| Crystal | Space group | System | Method | Remark | Result | experiment |
|---|---|---|---|---|---|---|
| CoNiIn2 | P4/mmm, no. 123 | (1 1 0) surface, 4.4 Å film | PBEsol | - | net moment 0.31 μB/atom | - |
| Ga3As2P | I-4m2, no. 119 | (1 0 0) surface, 6.0 Å film | r²SCAN | - | ionization energy 5.34 eV | - |
| CuAgLi2H4O4 | P2 | Mg substituting for Li (site 2 of 2), 1 in 4 | rev-vdW-DF2 | - | substitution energy -0.28 eV | - |
| NbNiSi | F-43m | (110) surface, 4.0 Å film | r²SCAN | doubtful: it includes the strain energy of another functional's geometry | surface energy 2.13 J/m2 | - |
| ordered Hf0.5Ti0.5IrSi2 | Pm, no. 6 | Pt atom occupying an Ir lattice site (site 1 of 2), 1 in 8 | PET-OMat-S (machine-learned potential) | - | substitution energy -0.16 eV | - |
| NiPd | P-3m1 | - | MEAM (force field) | - | volume 13.1 Å³/atom | - |
| CsRbSnI6 | F-43m, no. 216 | Ga atom occupying a Sn lattice site, 1 in 4 | PBEsol | - | lattice constant a 11.43 Å; mean distance from the doped site to its 6 nearest neighbours 2.775 Å; change in volume per atom -1.863 % | - |
| InGa2Al2As5 | Cm | - | PET-MAD-S 1.6+D3(BJ) (machine-learned potential) | - | shear modulus (Hill average) 37.20 GPa; Young's modulus (Hill average) 93.85 GPa; Poisson's ratio (Hill average) 0.261; Vickers hardness (empirical estimate) 5.617 GPa; longitudinal speed of sound in a polycrystal 4.888 km/s; transverse speed of sound in a polycrystal 2.778 km/s | - |
| Sc3In2GaN6 | C2/m, no. 12 | - | PET-OMAD-S (machine-learned potential) | - | bulk modulus 195 GPa | - |
| LiScTe2 | R3m, no. 160 | - | PBE | - | theoretical band gap 1.29 eV | - |
| Li2SnN2 | P-3m1, no. 164 | (11-20) surface, 9.8 Å film | MACE-MPA-0 (machine-learned potential) | - | surface energy 1.21 J/m2 | - |
| Ga3Al5N8 | Cm | Zn substituting for Ga (site 1 of 3), 1 in 6 | PBEsol | - | theoretical widest gap near the Fermi level 3.289 eV; theoretical gap between filled and empty levels 0.000 eV | - |
| ordered Hf0.5Ti0.5Si2 | P2/c, no. 13 | (0 0 1) surface, 9.0 Å film | PET-OMat-S (machine-learned potential) | - | surface energy 1.62 J/m2 | - |
| KLaHf2O6 | Imm2 | (100) surface, 8.8 Å film | r²SCAN | doubtful: the cells may differ in a second way, such as a distortion that only some of them made, so their differences needn't come from the stated change | electron affinity 2.24 eV | - |
| ordered MoSe1.5Te0.5 | P3m1, no. 156 | Sb atom occupying a Se lattice site (site 2 of 3), under -1.5% of biaxial strain in the (0001) plane, 1 in 27 | PBE+D3(BJ) | - | substitution energy 1.80 eV | - |
| C54 TiSi2 | Fddd, no. 70 | (0 1 0) surface, 8.1 Å film | LDA | - | work function 4.75 eV | TiSi2 (Fddd): work function 4 eV |
| O3-NaTiO2 | - | Zr atom occupying a Ti lattice site, 1 in 7 | LAK | doubtful: it includes the strain energy of another functional's geometry | substitution energy -0.42 eV | - |
| TiPtSe4 | P-3m1, no. 164 | neutral Se-site vacancy (next to 3 Pt), 24-atom cell | rVV10 | - | density of states within about 0.4 eV of the Fermi level 0.386 states/eV per atom | - |
| Ga2AlBN2As2 | Pm | - | WC | - | density of states within about 0.4 eV of the Fermi level 0.097 states/eV per atom | - |
| HfMoN2 | P-6m2 | (11-20) surface, 6.0 Å film | PBE | - | mean distance to the nearest neighbour 2.072 Å; distance between the film's outermost nuclei 4.565 Å; shortest distance between two atoms 1.998 Å | - |
| ordered Mo0.5W0.5GeSi | I41md, no. 109 | - | AM05 | - | density of states within about 0.4 eV of the Fermi level 0.180 states/eV per atom | - |
| TaC | - | (001)-oriented slab, about 9 Å thick | r²SCAN | - | theoretical band gap 0.00 eV | - |
| ordered MgSn0.5Si0.5N2 | I-4, no. 82 | C atom occupying a N lattice site, 1 in 16 | LDA | - | net spin moment of the cell 1 μB; largest spin moment on one atom 0.635 μB | - |
| B2 ScAg | Pm-3m | (110) surface, 9.6 Å film | PBEsol | - | density of states within about 0.2 eV of the Fermi level 1.062 states/eV per atom | - |